formula; space group; functional; result
tetragonal N₂PaSbU; No. 107; DFT-r2SCAN; "absolute local spin moment on U including SOC 1.48 μB; total spin mag. moment incl. SO coupling 1.89 μB per formula unit"
rhombohedral TlCmTe₂; No. 166; r2SCAN+rVV10; absolute local spin moment on curium including SOC 6.68 μB
orthorhombic MnSe₃SnV; No. 63; DFT-r2SCAN; "absolute local spin moment on Mn including SOC 3.96 μB; absolute local spin moment on V including SOC 2.07 μB"
monoclinic Ca₃N₆Np₂Pu; No. 12; DFT-r2SCAN; "absolute local spin moment on Np including SOC 2.42 μB; absolute local spin moment on Pu including SOC 3.71 μB; absolute local spin moment on N including SOC 0.14 μB; total spin mag. moment incl. SO coupling 9.58 μB per formula unit"
cubic Ba₂BiMgO₆; No. 225; DFT-r2SCAN; "absolute local spin moment on O including SOC 0.17 μB; total spin mag. moment incl. SO coupling 1.00 μB per formula unit"
rhombohedral MnRh₄Sn₂; No. 166; DFT-r2SCAN; absolute local spin moment on Mn including SOC 3.92 μB
triclinic AsBiCuO₅; No. 2; DFT-r2SCAN; absolute local spin moment on Cu including SOC 0.68 μB
KLiHg2F8; P-1; DFT-r2SCAN; "absolute local spin moment on Hg including SOC 0.32 μB; absolute local spin moment on F including SOC 0.16 μB"
Sc2FeAuC; P4/mmm; DFT-r2SCAN; absolute local spin moment on Fe including SOC 2.02 μB
monoclinic O₁₆P₄Sb₃V; No. 6; r2SCAN+U; "absolute local spin moment on V including SOC 1.49 μB; total spin mag. moment incl. SO coupling 2.00 μB per formula unit"
PaAsTe; I4/mmm; r2SCAN+rVV10; absolute local spin moment on Pa including SOC 0.30 μB
Co2Ni5Pt; Pbam; DFT-r2SCAN; "absolute local spin moment on Co including SOC 2.02 μB; absolute local spin moment on Ni including SOC 0.85 μB; absolute local spin moment on Pt including SOC 0.40 μB; total spin mag. moment incl. SO coupling 8.08 μB per formula unit"
Rb2BaNpSe4; P2/m; r2SCAN+rVV10; "absolute local spin moment on Np including SOC 2.92 μB; total spin mag. moment incl. SO coupling 2.88 μB per formula unit"
cubic EuI₈K₆; No. 225; r2SCAN+rVV10; "absolute local spin moment on Eu including SOC 6.92 μB; total spin mag. moment incl. SO coupling 6.98 μB per formula unit"
monoclinic K₂Te₄TlU; No. 10; r2SCAN+rVV10; absolute local spin moment on U including SOC 1.87 μB
triclinic Ba₂HO₆Pu; No. 1; r2SCAN+U; absolute local spin moment on Pu including SOC 1.05 μB